Calculated properties

| crystal | symmetry | system | functional | distance from Mn to C (the 4 nearest C) [Å] | stretching force constant between Mn and C (the 4 nearest C) [eV/Å²] |
|---|---|---|---|---|---|
| 4H-SiC | - | Mn-on-Si substitution (Mn$_{Si}$), 4H, Si(k) site, charge state -2, 5 unpaired electrons | HSE06 hybrid DFT | 2.06 | 8.4 |
| carbon (C) | Fd-3m | manganese at a substitutional site, charge state +1, 2 unpaired electrons | r2SCAN meta-GGA | 1.77 | 26.9 |